[ωB97X-D3(BJ)] gaseous GeH3(NHMe), name: (methylamino)germane: largest ∠H–Ge–N = 113 degrees